Simulation summary

H-terminated diamond (111) contacted by MoIr$_{3}$ / r2SCAN with HSE06 band edges (remark: this method failed its lab check) / electron barrier 4.32 eV / hole barrier 0.98 eV
Hf2Au on CdS(10-10) / r2SCAN with HSE06 band edges (remark: this method failed its lab check) / electron barrier 0.30 eV / hole barrier 1.86 eV
Ge (001) contacted by ScGa / r2SCAN with HSE06 band edges (remark: this method failed its lab check) / electron barrier 0.30 eV / hole barrier 0.35 eV
SiGe (001) contacted by VNi$_{2}$ / r2SCAN with HSE06 band edges (remark: this method failed its lab check) / electron barrier 0.73 eV / hole barrier 0.30 eV
6H-SiC (000$\bar{1}$) contacted by VSi$_{2}$ / r2SCAN with HSE06 band edges (remark: this method failed its lab check) / electron barrier 1.54 eV / hole barrier 1.37 eV
Cu$_{3}$Sn (100)/AgYTe$_{2}$ (100) interface / r2SCAN+rVV10 with HSE06 band edges (remark: this method failed a lab check: a barrier's change between two metals on one substrate) / electron barrier 0.95 eV / hole barrier 0.49 eV
P6/mmm LaGa2(0001) on R-3c Ga2O3(0001) / r2SCAN+rVV10 with HSE06 band edges (remark: this method failed a lab check: a barrier's change between two metals on one substrate) / electron barrier -0.03 eV / hole barrier 4.67 eV
Fm-3m ZrC(100) on Pnma Ca3AsN(100) / r2SCAN+rVV10 with HSE06 band edges (remark: this method failed a lab check: a barrier's change between two metals on one substrate) / electron barrier 1.65 eV / hole barrier -0.02 eV
C2/m TaAs2(20-1) on P63mc BeO(10-10) / r2SCAN+rVV10 with HSE06 band edges (remark: this method failed a lab check: a barrier's change between two metals on one substrate) / electron barrier 5.97 eV / hole barrier 3.63 eV
tetragonal MoO$_{2}$ (101)/InN (10$\bar{1}$0) interface / r2SCAN+rVV10 with HSE06 band edges (remark: this method failed a lab check: a barrier's change between two metals on one substrate) / electron barrier -0.74 eV / hole barrier 1.43 eV
Ge (111) contacted by WRh$_{3}$ / r2SCAN with HSE06 band edges (remark: this method failed its lab check) / electron barrier 0.70 eV / hole barrier -0.05 eV
GaN (0001) contacted by AgZn / r2SCAN with HSE06 band edges (remark: this method failed its lab check) / electron barrier 1.06 eV / hole barrier 2.09 eV
c-BN (001) contacted by PdCu / r2SCAN with HSE06 band edges (remark: this method failed its lab check) / electron barrier 3.50 eV / hole barrier 2.28 eV
Si (001) contacted by TaB$_{2}$ / r2SCAN with HSE06 band edges (remark: this method failed its lab check) / electron barrier 0.44 eV / hole barrier 0.67 eV
FePt (001)/As$_{2}$Te$_{3}$ (201) interface / r2SCAN+rVV10 with HSE06 band edges (remark: this method failed a lab check: a barrier's change between two metals on one substrate) / electron barrier 0.28 eV / hole barrier 0.39 eV
N-terminated diamond (001) contacted by Ta$_{2}$Ni / r2SCAN with HSE06 band edges (remark: this method failed its lab check) / electron barrier 3.69 eV / hole barrier 1.61 eV
C_N substitutional defect at the interface between Pd(001) and GaN(0001), 1.42×10¹⁴ per cm² / HSE (remark: the cell has a built-in field; a lone dopant may differ; an idealized interface; the same calculation in r2SCAN failed its lab check on Si and Ge) / electron barrier 1.79 eV / hole barrier 1.40 eV
a-B$_{0.5}$Ga$_{0.5}$O$_{1.09}$N$_{0.27}$/4H-SiC interface / r2SCAN with hybrid band edges (remark: a learned potential made the glass; this method failed a lab check: barrier for electrons) / electron barrier 0.531 eV
MgAg on 6H-SiC(000-1) / r2SCAN with HSE06 band edges (remark: this method failed its lab check) / electron barrier 2.10 eV / hole barrier 0.80 eV
Sc5Si3 on Si(111), with segregated As / r2SCAN with HSE06 band edges (remark: this method failed its lab check) / electron barrier 0.19 eV / hole barrier 0.93 eV
a-B$_{2}$Ca$_{2}$O$_{5}$/GaN interface / r2SCAN with hybrid band edges (remark: a learned potential made the glass; this method failed a lab check: barrier for electrons) / electron barrier 2.852 eV
IrO$_{2}$ (101)/cubic GeTe (110) interface / r2SCAN+rVV10 with HSE06 band edges (remark: this method failed a lab check: a barrier's change between two metals on one substrate) / electron barrier 0.10 eV / hole barrier 0.19 eV
SrAg$_{5}$ (0001)/Ba$_{2}$SnO$_{4}$ (001) interface / r2SCAN+rVV10 with HSE06 band edges (remark: this method failed a lab check: a barrier's change between two metals on one substrate) / electron barrier 1.61 eV / hole barrier 2.81 eV
P6/mmm LaCu2(0001) on P6/mmm Li3N(10-10) / r2SCAN+rVV10 with HSE06 band edges (remark: this method failed a lab check: a barrier's change between two metals on one substrate) / electron barrier 1.07 eV / hole barrier 0.94 eV
Sb (0001) coating on polar orthorhombic hafnia-structured ZrO$_{2}$ (100) / r2SCAN+rVV10 with HSE06 band edges / electron barrier 1.72 eV
amorphous Ta0.6Hf0.4O2.3 on 4H-SiC / r2SCAN with hybrid band edges (remark: a learned potential made the glass; this method failed a lab check: barrier for electrons) / electron barrier 0.347 eV
amorphous Al0.9Hf0.1O1.55 on GaAs / r2SCAN with hybrid band edges (remark: a learned potential made the glass; this method failed its lab check) / electron barrier 2.441 eV / hole barrier 3.434 eV
IrO$_{2}$ (100)/Ho$_{2}$O$_{2}$Se (01$\bar{1}$1) interface / r2SCAN+rVV10 with HSE06 band edges (remark: this method failed a lab check: a barrier's change between two metals on one substrate; 4f levels left out) / electron barrier 2.65 eV / hole barrier 0.31 eV
Mo5Si3 on Ge(110) / r2SCAN with HSE06 band edges / electron barrier 0.54 eV / hole barrier 0.11 eV
ThN (100)/ZnTiO$_{3}$ (0001) interface / r2SCAN+rVV10 with HSE06 band edges (remark: this method failed a lab check: a barrier's change between two metals on one substrate) / electron barrier 0.54 eV / hole barrier 4.22 eV
a-Al$_{0.6}$Mg$_{0.4}$O$_{0.95}$N$_{0.24}$/GaN interface / r2SCAN with hybrid band edges (remark: a learned potential made the glass; this method failed a lab check: barrier for electrons) / electron barrier 1.636 eV
AlAs (001) contacted by HfPt$_{3}$ / r2SCAN with HSE06 band edges (remark: this method failed its lab check) / electron barrier 0.90 eV / hole barrier 1.09 eV